Calculated properties

Task: estimate the r²SCAN result for Nb2La5O12 (space group No. 12).
Answer: volume 15.6 Å3/atom